DFT results

an N dangling bond (backed by two Ga and one Al) with S in place of the N near the interface of Al2O3 on Al0.25Ga0.75N(0001), 1.3 Å into the Al0.25Ga0.75N from interface 2, the N face, (000-1), of Al0.25Ga0.75N against Al2O3 by r²SCAN (remark: one site in one model; shallow levels aren't counted) → stable charge state q for E_F anywhere in the Al0.25Ga0.75N band gap 0.00 e
N dangling bond (backed by three Ga) with added H near the interface of SiO2 on the polar faces of Al0.25Ga0.75N, 1.1 Å into the Al0.25Ga0.75N from interface 2, the N face, (000-1), of Al0.25Ga0.75N against SiO2 by r²SCAN (remark: one site in one model; shallow levels aren't counted; a lower structure may be missing) → stable charge state q for E_F anywhere in the Al0.25Ga0.75N band gap 0.00 e
an N dangling bond (backed by three Ga) with added H near the interface of Si3N4 on the polar faces of Al0.25Ga0.75N, 1.0 Å into the Al0.25Ga0.75N from interface 2, the N face, (000-1), of Al0.25Ga0.75N against Si3N4 by r²SCAN (remark: one site in one model; shallow levels aren't counted; a lower structure may be missing) → stable charge state q for E_F anywhere in the Al0.25Ga0.75N band gap 0.00 e